Calculated properties

At the RPBE on r2SCAN geometries level, Pd impurity in Zr [P63/mmc] (remark: the same calculation in r2SCAN missed its lab check) shows an equilibrium interstitial diffusion activation energy Q, measured from its lowest-energy site of 1.63 eV.

According to PBEsol on r2SCAN geometries, Mn impurity in Mo3Si [Pm-3n] (rich limits set by the pure elements or spontaneous vacancies, ignoring other compounds) (remark: not checked against measurements) has a Q_int (equilibrium, Mo-rich, from the most stable site) of 5.62 eV and a Q_int (equilibrium, Si-rich, from the most stable site) of 5.92 eV.

At the RPBE on r2SCAN geometries level, dissolved Re in HfC [Fm-3m] (rich limits set by the pure elements or spontaneous vacancies, ignoring other compounds) (remark: not checked against measurements) shows a Q_int (equilibrium, Hf-rich, from the most stable site) of 7.88 eV and a Q_int (equilibrium, C-rich, from the most stable site) of 9.00 eV.

According to optB86b-vdW on r2SCAN geometries, Be impurity in WN [Pm-3m] (rich limits set by the pure elements or spontaneous vacancies, ignoring other compounds) (remark: not checked against measurements) has a Q_int (equilibrium, W-rich, from the most stable site) of 5.90 eV and a Q_int (equilibrium, N-rich, from the most stable site) of 5.90 eV.

According to PBEsol on r2SCAN geometries, V impurity in Ta2N [P-31m] (rich limits set by the pure elements or spontaneous vacancies, ignoring other compounds) (remark: not checked against measurements) has a Q_int (equilibrium, Ta-rich, from the most stable site) of 6.99 eV and a Q_int (equilibrium, N-rich, from the most stable site) of 8.57 eV.

According to optB86b-vdW on r2SCAN geometries, dissolved Be in Ni3Si [Pm-3m] (rich limits set by the pure elements or spontaneous vacancies, ignoring other compounds) (remark: not checked against measurements) has a Q_int (equilibrium, Ni-rich, from the most stable site) of 3.34 eV and a Q_int (equilibrium, Si-rich, from the most stable site) of 3.55 eV.

At the DFT-r2SCAN level, Sn impurity in NbC [Fm-3m] (rich limits set by the pure elements or spontaneous vacancies, ignoring other compounds) (remark: not checked against measurements; this route is in doubt) shows a Q_int (equilibrium, Nb-rich, from the most stable site) of 11.01 eV and a Q_int (equilibrium, C-rich, from the most stable site) of 11.07 eV.

According to DFT-r2SCAN, dissolved Mn in Ta [P42/mnm] (remark: this method missed its lab check) has an equilibrium interstitial diffusion activation energy Q, measured from its lowest-energy site of 3.45 eV.

According to PBEsol on r2SCAN geometries, Ru impurity in TiSi2 [Cmcm] (rich limits set by the pure elements or spontaneous vacancies, ignoring other compounds) (remark: not checked against measurements) has a Q_int (equilibrium, Ti-rich, from the most stable site) of 5.19 eV and a Q_int (equilibrium, Si-rich, from the most stable site) of 4.37 eV.

At the PBEsol on r2SCAN geometries level, Ta impurity in Pd2Si [P-62m] (rich limits set by the pure elements or spontaneous vacancies, ignoring other compounds) (remark: not checked against measurements) shows a Q_int (equilibrium, Pd-rich, from the most stable site) of 4.39 eV and a Q_int (equilibrium, Si-rich, from the most stable site) of 4.02 eV.

According to optB86b-vdW on r2SCAN geometries, dissolved Os in MoN [Pnma] (rich limits set by the pure elements or spontaneous vacancies, ignoring other compounds) (remark: not checked against measurements; the perfect host can distort, which makes this less sure; this route is in doubt) has a Q_int (equilibrium, Mo-rich, from the most stable site) of 8.32 eV and a Q_int (equilibrium, N-rich, from the most stable site) of 9.40 eV.

According to RPBE on r2SCAN geometries, Mg impurity in RhSi [Pnma] (rich limits set by the pure elements or spontaneous vacancies, ignoring other compounds) (remark: not checked against measurements) has a Q_int (equilibrium, Rh-rich, from the most stable site) of 3.57 eV and a Q_int (equilibrium, Si-rich, from the most stable site) of 3.01 eV.